First-principles data

[HSE06] GaGeO3 [#162], temperature: 600: lattice thermal conductivity in its best direction at 600 K by the Boltzmann equation in HSE06 = 12.60 W/(m K), mean lattice thermal conductivity with one isotope of each element at 600 K by the Boltzmann equation in HSE06 = 11.43 W/(m K), share of the heat-carrying phonons' scattering that is by four-phonon collisions at 600 K by the Boltzmann equation in HSE06 = 6.0 %, free path beyond which half of the heat is carried at 600 K by the Boltzmann equation in HSE06 = 75.6 nm, lattice thermal conductivity along a at 600 K by the Boltzmann equation in HSE06 = 12.60 W/(m K), lattice thermal conductivity along b at 600 K by the Boltzmann equation in HSE06 = 12.60 W/(m K)
[HSE06] SrSm2O4 [#227], temperature: 600: lattice thermal conductivity in its best direction at 600 K by the Boltzmann equation in HSE06 = 5.59 W/(m K), mean lattice thermal conductivity with one isotope of each element at 600 K by the Boltzmann equation in HSE06 = 5.63 W/(m K), share of the heat-carrying phonons' scattering that is by four-phonon collisions at 600 K by the Boltzmann equation in HSE06 = 8.0 %, free path beyond which half of the heat is carried at 600 K by the Boltzmann equation in HSE06 = 60.3 nm, lattice thermal conductivity along a at 600 K by the Boltzmann equation in HSE06 = 5.59 W/(m K), lattice thermal conductivity along b at 600 K by the Boltzmann equation in HSE06 = 5.59 W/(m K)
[HSE06] SrLa2O4 [#227], temperature: 600: lattice thermal conductivity in its best direction at 600 K by the Boltzmann equation in HSE06 = 3.80 W/(m K), mean lattice thermal conductivity with one isotope of each element at 600 K by the Boltzmann equation in HSE06 = 3.80 W/(m K), share of the heat-carrying phonons' scattering that is by four-phonon collisions at 600 K by the Boltzmann equation in HSE06 = 9.8 %, free path beyond which half of the heat is carried at 600 K by the Boltzmann equation in HSE06 = 40.6 nm, lattice thermal conductivity along a at 600 K by the Boltzmann equation in HSE06 = 3.80 W/(m K), lattice thermal conductivity along b at 600 K by the Boltzmann equation in HSE06 = 3.80 W/(m K)
[HSE06] Mg2Si5N8 [#9], temperature: 600: lattice thermal conductivity in its best direction at 600 K by the Boltzmann equation in HSE06 = 6.63 W/(m K), mean lattice thermal conductivity with one isotope of each element at 600 K by the Boltzmann equation in HSE06 = 5.39 W/(m K), share of the heat-carrying phonons' scattering that is by four-phonon collisions at 600 K by the Boltzmann equation in HSE06 = 17.5 %, free path beyond which half of the heat is carried at 600 K by the Boltzmann equation in HSE06 = 46.3 nm, lattice thermal conductivity along a at 600 K by the Boltzmann equation in HSE06 = 5.60 W/(m K), lattice thermal conductivity along b at 600 K by the Boltzmann equation in HSE06 = 4.29 W/(m K)